At the r2SCAN+U+rVV10 level, Rb2FeI4 in P2_1 shows a computed band gap of 2.65 eV.
At the r2SCAN+U+rVV10 level, ZnMn2Cl6 in C2/c shows a field gradient Vzz (Zn) of -0.28 ×10²¹ V/m², a field gradient's asymmetry (Zn) of 0.14, a quadrupole coupling size (Zn) of 0.838 MHz, a highest NQR line (Zn) of 0.250 MHz, a field gradient Vzz (Mn) of 4.22 ×10²¹ V/m² and a field gradient's asymmetry (Mn) of 0.58.
According to r2SCAN+U+rVV10, TlMnBr6 in C2/m has an energy above hull of 101 meV/atom, a density of 5.21 g/cm³ and a formation energy with spin-orbit coupling of -0.650 eV/atom.
At the r2SCAN level, MoNi4Rh in C2/m shows a nearest neighbours (Mo–Ni) of 2.53 Å and a nearest neighbours (Ni–Rh) of 2.53 Å.
According to r2SCAN, Ag8In2Ga3 in P2/m has a plasma frequency of 5.46 eV, a rms Fermi velocity of 8.58 ×10⁵ m/s, a resistivity times mean free path of 15.2 ×10⁻¹⁶ Ω m², a lowest plasma frequency of 4.96 eV, a highest plasma frequency of 5.83 eV and a resistivity times mean free path along best axis of 12.5 ×10⁻¹⁶ Ω m².
At the r2SCAN level, GdY2Mg3ZnTl2 in Amm2 shows a formation energy of -0.41 eV per atom.
At the r2SCAN level, MgZrTa in Cmme shows a unscreened plasma energy of free electrons of 4.17 eV, a least unscreened plasma energy over polarisations of 2.43 eV, a lowest plasmon of 17.64 eV, a plasmonic quality −ε1/ε2 at 633 nm of 0.53, a sunlight absorbed by an opaque piece of 32 % and a daylight through a 10 nm film of 23 %.
According to r2SCAN+rVV10, Rb2MgNp2S6 in C2/m has a distance to the next valence band of its spin of 0.00 eV.
According to r2SCAN+rVV10, Rb2CuRhBr6 in P-3m1 has a computed band gap of 0.48 eV.
According to r2SCAN+rVV10, C14H11O4Rb in C2/c has a hole density of states mass of 4.7 m_e, an effective density of valence states at 300 K of 2.6e+20 per cm³ and a distance to the next valence band of 0.00 eV.
At the r2SCAN shifted to the HSE06 gap level, PdU2S4 in Fdd2 shows a computed onset above band gap of 0.08 eV, an onset of direct absorption at 10 per μm of 1.20 eV, a direct absorption at 589 nm of 22 per μm and an efficiency of an ideal solar cell 0.5 μm thick by direct absorption of 30.0 %.
According to r2SCAN+rVV10, RbHg2InS4 in I222 has a mean Bader charge (Rb) of 0.83 e, a mean Bader charge (Hg) of 0.52 e, a mean Bader charge (In) of 1.33 e and a mean Bader charge (S) of -0.80 e.
At the r2SCAN level, Zr4RhIr in I422 shows a states at Fermi level with spin-orbit coupling of 1.14 per eV per atom and a cohesive energy with spin-orbit coupling of 6.33 eV/atom.
At the r2SCAN level, LaPdGa2Ge in Imm2 shows a states at the Fermi level per eV per atom of its element (Ge 4p) of 0.13.
At the r2SCAN level, Sc2RuZn in Fm-3m shows a reflectance (450 nm) of 47 %, a reflectance (550 nm) of 49 %, a reflectance (633 nm) of 42 % and a reflectance (650 nm) of 40 %.
According to r2SCAN, Hf3Zr2NbN6 in C2/m has an interband ε2 (3 eV) of 2.5 and an interband ε2 (5 eV) of 3.3.
At the r2SCAN level, LiAc2TcO6 in P2_1/c shows a mean spins with what they induce (Tc) of 2 μB.
At the r2SCAN level, Ag2ScTi2S6 in P-31m shows a states at the Fermi level per eV per atom of its element (Ag 4d) of 0.040, a states at the Fermi level per eV per atom of its element (Sc 3d) of 0.24, a states at the Fermi level per eV per atom of its element (Ti 3d) of 1.91 and a states at the Fermi level per eV per atom of its element (S 3p) of 0.10.
At the r2SCAN level, HfTa3Nb in Cmcm shows an elastic constant (C44) of 48.7 GPa, an elastic constant (C55) of 42.9 GPa and an elastic constant (C66) of 48.4 GPa.
According to r2SCAN, SnSbF6 in Fm-3m has a permittivity at 633 nm (ε1) of 1.4 and a permittivity at 633 nm (ε2) of 0.11.
At the r2SCAN level, V2MnIr in F-43m shows a bulk modulus of 195 GPa.
According to r2SCAN+rVV10, CrTi4Te8 in C2/m has an electrons per atom (filled shells, Te 5p) of 4.4 and a band centre from the Fermi level (filled shells, Te 5p) of -3.11 eV.
According to r2SCAN, CeNi4B in P6/mmm has an elastic constant (C11) of 271 GPa, an elastic constant (C12) of 105 GPa, an elastic constant (C13) of 120 GPa, an elastic constant (C33) of 290 GPa and an elastic constant (C44) of 72.1 GPa.
According to r2SCAN, Zr6Os7Al16 in Fm-3m has a states at the Fermi level per eV per atom of its element (Zr 4d) of 1.15, a states at the Fermi level per eV per atom of its element (Os 5d) of 0.60 and a states at the Fermi level per eV per atom of its element (Al 3p) of 0.22.